First-principles data

V_N near the interfaces of Si3N4 on polar-terminated Al0.25Ga0.75N (1.2 Å into the amorphous Si3N4 from interface 1, the metal face, (0001), of Al0.25Ga0.75N against Si3N4, at a site bonded to 1 Ga + 2 Si) was studied in HSE06 (remark: one site in one model; a metastable level; the glass itself may hold the carrier; this method missed its lab check; includes rebonding), where its ET,vert(+2→+1) − EV(Al0.25Ga0.75N) equals 2.37 eV, its reorganization energy in the final charge state, q = +2 → +1 equals 1.66 eV and its configuration coordinate displacement ΔQ for the +2/+1 transition equals 7.2 amu^½ Å.
Within HSE06, an H interstitial defect near the Al2O3–Al0.25Ga0.75N(0001) interface (1.2 Å into amorphous Al2O3 from interface 1, Ga face (0001) of Al0.25Ga0.75N against Al2O3, bonded to 1 O at charge +1 and to 1 Al at charge -1) (remark: one site in one model; a metastable level; the H stays a proton, with its electrons on the stack's own atoms; its depth differs with its charge; this method missed its lab check; includes rebonding) is found to have an ET,vert(-1→0) − EV(Al0.25Ga0.75N) of 0.24 eV, a reorganization energy in the final charge state, q = -1 → 0 of 2.61 eV and a configuration coordinate displacement ΔQ for the 0/-1 transition of 6.3 amu^½ Å.